Calculations on ZnAl₂GeN₄(102) in I4̄2m with DFT-r2SCAN yield a surface energy γ of 2.30 J m-2.

With DFT-r2SCAN, we obtain for TbPt₂Cu₃(112̄0) in P6/mmm a surface energy γ of 1.66 J m-2.

Calculations on ilmenite-type CuVO₃(101̄7) in R3̄ with DFT-r2SCAN yield a surface energy γ of 0.62 J m-2.

Calculations on the (211) surface of LuNi4As2 in P42/mnm (no spin) with DFT-r2SCAN yield a surface energy γ of 1.46 J m-2.

Calculations on BaSr₂Sn₃O₉(114) in C2 with r2SCAN+rVV10 yield a surface energy γ of 1.60 J m-2.

Calculations on Ti₂NbBi(101) in P4₂/mmc with DFT (LDA) yield a surface energy γ of 1.76 J m-2.

Calculations on the (3-1-21) surface of PKU-5 (Al4B6O15) with r2SCAN+rVV10 yield a surface energy γ of 1.23 J m-2.

Calculations on a (202̄1)-oriented surface of Ti₃AlC₂ (titanium aluminum carbide 312) in P6₃/mmc with DFT-r2SCAN yield a surface energy γ of 2.26 J m-2.

Calculations on TiW₂Re(015) in Immm with DFT-r2SCAN yield a surface energy γ of 3.61 J m-2.

With r2SCAN+rVV10, we obtain for the (331) surface of Rb2HgAsBr6 in Fm-3m a surface energy γ of 0.18 J m-2.

Calculations on wurtzite cadmium telluride(112̄0) in P6₃mc with r2SCAN+rVV10 yield a surface energy γ of 0.34 J m-2.

With r2SCAN+rVV10, we obtain for Al₂SeS(0001) in P3m1 (remark: may be polar) a surface energy γ of 0.13 J m-2.

With r2SCAN+rVV10, we obtain for the (011) surface of Sr2P2Se6 in P21/c a surface energy γ of 0.37 J m-2.

Calculations on Ba₂ZnTeO₆(100) in Fm3̄m with DFT-r2SCAN yield a surface energy γ of 1.19 J m-2.

Calculations on Hf₃CoGe₃(113) in C2/m (spin polarisation off) with DFT-r2SCAN yield a surface energy γ of 1.69 J m-2.

Calculations on CsCl-type TiTc(110) with DFT-r2SCAN yield a surface energy γ of 2.64 J m-2.